Crystal & Space group & System & Method & DOS near E$_{F}$ (about ±0.4 eV) [states/eV per atom] \\
\hline
Ba$_{2}$Mg$_{4}$GaSn$_{3}$ & P$\bar{4}$m2 & neutral native Ba interstitial, 30-atom cell & DFT-PBEsol & 0.276 \\